First-principles data

[DFT (r2SCAN)] low-density a-InGaZnO4 (ρ = 4.75 g/cm³), O atom (bonded to 3 In and 1 Ga; to 2 In and 1 Ga without the defect; 3.90 Å from the defect) at an O vacancy (charge 0; the missing O was bonded to 3 In; nearest metals In at 1.9 Å, In at 2.1 Å, In at 2.4 Å, Ga at 3.3 Å and Ga at 3.6 Å) (remark: not checked against measurements; a learned potential made the glass; with the core hole its sign may differ): initial-state O 1s core-level binding energy shift relative to the O average in the defect-free film = 0.60 eV, initial-state O 1s core-level binding energy shift relative to the same atom in the defect-free structure = 0.23 eV